DFT results

DFT (r2SCAN) gives Sr2CmSbO6 (P2_1/c) an electrons per atom (filled shells, Sb 5p) of 1.1, a band centre from the valence band top (filled shells, Sb 5p) of -5.11 eV, an electrons per atom (filled shells, O 2p) of 5.1 and a band centre from the valence band top (filled shells, O 2p) of -2.82 eV.